Computed values

[HSE06//r2SCAN+rVV10] H-passivated Si(110) slab, one H per top Si atom, with 1.6 H per square nanometre adsorbed on it, reaction 1/2 H2(g) → H(surface), surface unit cell of 1.25 nm² (remark: r2SCAN+rVV10 missed its lab check on metals; a rebuilt layer, which a real surface needn't reach): mean reaction energy (from zero up to this coverage) = 0.21 eV
[rev-vdW-DF2//r2SCAN+rVV10] initially bare Cu(111), after adsorbing 9.1 S per nm², reaction H2S(g) → S(surface) + H2(g), 0.66 nm² cell (remark: r2SCAN+rVV10 missed its lab check; a rebuilt layer, which a real surface needn't reach): mean reaction energy (from zero up to this coverage) = -0.88 eV
[r2SCAN+rVV10] HfO₂ (amorphous, initially bare) after 2-for-1 substitution of F for O at 10.0 O sites per square nanometer, reaction O(surface) + F2(g) → 2 F(surface) + 1/2 O2(g), surface unit cell of 1.20 nm² (remark: not checked against measurements; a rebuilt layer, which a real surface needn't reach; one patch of a glass that a learned potential made; the slab may be too thin): mean reaction energy (from zero up to this coverage) = -4.95 eV
[RPBE//r2SCAN+rVV10] initially clean Al(111) after adsorption of 4.8 O atoms per nm², reaction O(g) → O(surface), surface unit cell of 0.83 nm² (remark: r2SCAN+rVV10 missed its lab check): mean reaction energy (from zero up to this coverage) = -6.96 eV
[RPBE//r2SCAN+rVV10] β-Si₃N₄(0001) with 6.0 NH₂ and 6.0 NH per nm², after Cl-for-NH₂ exchange at 6.0 per nm², reaction NH2(surface) + HCl(g) → Cl(surface) + NH3(g), surface unit cell of 1.50 nm² (remark: not checked against measurements): mean reaction energy (from zero up to this coverage) = -0.38 eV, mean reaction energy (from 4.0 per nm² up to this coverage) = -0.25 eV
[HSE06//r2SCAN+rVV10] rearranged form of α-cristobalite SiO2(101) with NH2, after replacing 1.2 NH2 per nm² by Cl, reaction NH2(surface) + 1/2 Cl2(g) → Cl(surface) + 1/2 N2(g) + H2(g), surface unit cell of 1.63 nm² (remark: not checked against measurements; the surface is metastable, as it has a lower form): mean reaction energy (from zero up to this coverage) = -0.18 eV